DFT results

When AlCrW2O8 [P2/c] is calculated with r²SCAN+U, the net magnetic moment is 0.00 μB per atom.

We ran r²SCAN+rVV10 on PbNd₂Si₂Se₈ [C2/c] (remark: 4f moments left out) and found that its net magnetic moment is 0.00 μB per atom.

We ran r2SCAN on the yttrium indium nitride YInN₂ [Pmma] and found that its net magnetic moment is 0.00 μB per atom.

When the Zr-Fe-Ir compound ZrFeIr [Imma] is calculated with r2SCAN, the net magnetic moment is 0.00 μB per atom.

We ran r2SCAN on Y₂ON [R3̄m] and found that its net magnetic moment is 0.00 μB per atom.

We ran r2SCAN on RbAgPS3 [P-1] and found that its net magnetic moment is 0.00 μB per atom.

We ran r²SCAN+rVV10 on Dy₂Se₂S [Pnma] (remark: 4f moments left out) and found that its net magnetic moment is 0.00 μB per atom.

When Cu₂HgSiSe₂S₂ [C2] is calculated with r2SCAN, the net magnetic moment is 0.00 μB per atom.

When CaLa2CoO6 [R-3] is calculated with r²SCAN+U (remark: the magnetic order is undecided), the net magnetic moment is 0.10 μB per atom.

We ran HSE06 on SnSi3O8 [P3221] and found that its net magnetic moment is 0.00 μB per atom.

When Sr2Nb5O9 [P4/mmm] is calculated with r²SCANh, the net magnetic moment is 0.01 μB per atom.

We ran vdW-DF3-opt2 on LiBa2Cu [P63/mmc] and found that its net magnetic moment is 0.00 μB per atom.

We ran r2SCAN on Hf₅BN₄ [R3̄m] and found that its net magnetic moment is 0.00 μB per atom.

We ran r2SCAN on the strontium phosphide Sr₃P₁₄ [P2₁/c] and found that its net magnetic moment is 0.00 μB per atom.

When TiW3 [Immm] is calculated with r2SCAN, the net magnetic moment is 0.00 μB per atom.

When Ra₃Sr₃Sb₂N₂ [P6₃/mmc] is calculated with r²SCAN+rVV10, the net magnetic moment is 0.00 μB per atom.